Task: estimate the r²SCAN+rVV10 result for a 5-layer stack of WS2 in AbA BcB CaC BcB AbA stacking (stacking listed bottom to top, anions in uppercase) (remark: not checked against measurements).
Answer: conduction-band minimum (CBM) located 0.53 of the way from Γ to K, measured from the upper-surface vacuum level -3.994 eV, layer-resolved CBM weight (layer 1, numbered bottom to top) 14 %, layer-resolved CBM weight (layer 2, numbered bottom to top) 24 %, layer-resolved CBM weight (layer 3, numbered bottom to top) 23 %, layer-resolved CBM weight (layer 4, numbered bottom to top) 24 % and layer-resolved CBM weight (layer 5, numbered bottom to top) 14 %

Task: estimate the r²SCAN+rVV10 result for a 5-layer stack of WSe2 in AbA BcB CbC BaB AbA stacking (stacking listed bottom to top, anions in uppercase) (remark: not checked against measurements).
Answer: conduction-band minimum (CBM) located 0.53 of the way from Γ to K, measured from the upper-surface vacuum level -3.872 eV, layer-resolved CBM weight (layer 1, numbered bottom to top) 14 %, layer-resolved CBM weight (layer 2, numbered bottom to top) 31 %, layer-resolved CBM weight (layer 3, numbered bottom to top) 34 %, layer-resolved CBM weight (layer 4, numbered bottom to top) 16 % and layer-resolved CBM weight (layer 5, numbered bottom to top) 5 %

Task: estimate the HSE06 on r²SCAN+rVV10 geometries result for a 5-layer stack of BN in Ab Ba Cb Ba Ab stacking (stacking listed bottom to top, anions in uppercase) (remark: not checked against measurements).
Answer: M-valley conduction band edge E_c relative to the vacuum level on the upper side -1.012 eV, layer-resolved CBM weight (layer 1, numbered bottom to top) 14 %, layer-resolved CBM weight (layer 2, numbered bottom to top) 24 %, layer-resolved CBM weight (layer 3, numbered bottom to top) 25 %, layer-resolved CBM weight (layer 4, numbered bottom to top) 24 % and layer-resolved CBM weight (layer 5, numbered bottom to top) 14 %

Q: What does r²SCAN+rVV10 give for a 5-layer stack of MoS2 in AbA BaB AcA CaC AcA stacking (stacking listed bottom to top, anions in uppercase) (remark: not checked against measurements)?
A: The E_CBM(K) − E_vac (top side) is -4.444 eV, the layer-resolved CBM weight (layer 1, numbered bottom to top) is 0.00 %, the layer-resolved CBM weight (layer 2, numbered bottom to top) is 100 %, the layer-resolved CBM weight (layer 3, numbered bottom to top) is 0.00 %, the layer-resolved CBM weight (layer 4, numbered bottom to top) is 0.00 % and the layer-resolved CBM weight (layer 5, numbered bottom to top) is 0.00 %.